When spherocobaltite (CCoO3) is calculated with r2SCAN+U, the ω_max is 1552 cm-1, the frequency of the uppermost LO branch as q → 0 is 1552 cm-1, the average phonon frequency ⟨ω⟩ is 571 cm-1, the Debye temperature θD from the average phonon frequency is 1096 K, the largest gap in the vibrational density of states (VDOS) is 303 cm-1 and the phonon zero-point energy EZP is 106.3 meV per atom.
When PbS3Zr in Pnma, No. 62 is calculated with r2SCAN meta-GGA, the specific heat cv at 298 K is 0.293 J g⁻¹ K⁻¹.